First-principles data

Calculations on BaNbO2N (P4mm) with GGA-PBEsol yield a net magnetic moment of 0.0 μB per atom.

Calculations on LuY2IrI3 (P21/m) with r2SCAN+rVV10 yield a net magnetic moment of 0.0 μB per atom.

Calculations on Hf3Zr3RuIn2 (P-62m) with r²SCAN yield a net magnetic moment of 0.0 μB per atom.

With r²SCAN, we obtain for KZnScTe3 (Amm2) a net magnetic moment of 0.0 μB per atom.